Simulation summary

crystal	system	functional	remark	stable charge q for E_F at the VBM of monoclinic ZrO2 [e]	stable charge state at E_F = E_CBM of monoclinic ZrO2 [e]
O vacancy near the interface of monoclinic ZrO2(001) on amorphous SiO2	3.5 Å into the amorphous SiO2 from interface 2, at a site bonded to 2 Si	HSE	one site in one model; shallow levels aren't counted; a nearby site is lower; a lower state of another sort isn't counted; includes a wider rearrangement of the stack	2	0.00